| formula | symmetry | system | method | result |
|---|---|---|---|---|
| Zr$_{2}$OsSi$_{2}$ | C2/m | cell parameters taken from Zr$_{2}$FeSi$_{2}$ | PBEsol | DOS within ~0.2 eV of E$_{F}$ 0.449 states/eV per atom; VRH shear modulus G 114.5 GPa; E$_{Hill}$ 295.4 GPa; Poisson's ratio (Hill) 0.290; longitudinal acoustic velocity (polycrystalline average) 6.529 km/s; isotropic aggregate V$_{S}$ 3.553 km/s |
| RbCuAg$_{2}$Se$_{2}$ | C2/m | - | HISS+SOC | atomic volume 32 Å3/atom |
| LuAlH6 | R-3m | at 4 GPa | PBEsol | theoretical energy gap 1.8 eV |
| Zn4SiGe3O12 | Cm | - | PBEsol | theoretical energy gap 2.6 eV |